DFT results

When Cu2HgGeS4 (Pmn21) is measured, the band gap is 1.6 eV (high-temperature orthorhombic). According to r²SCANh+SOC, wurtzstannite Cu$_{2}$HgGeS$_{4}$ has a calculated largest spacing between adjacent energy levels near the Fermi level of 1.066 eV and a calculated highest occupied to lowest unoccupied eigenvalue gap of 1.066 eV.